First-principles data

| Crystal | Space group | Method | Remark | Electron effective mass m* [m0] |
|---|---|---|---|---|
| Sn$_{4}$PbS$_{5}$ | R$\bar{3}$m | vdW-DF2 | doubtful: the gap is so narrow that the bands may be inverted | 0.13 |
| YTeI | Pmmn | r2SCAN+D3(BJ) | doubtful | 0.80 |
| Sr$_{2}$CAs$_{2}$BrI | Cm | PBEsol | - | 2.17 |
| CuCaCsSe$_{2}$ | Cmme | r2SCAN | doubtful | 0.68 |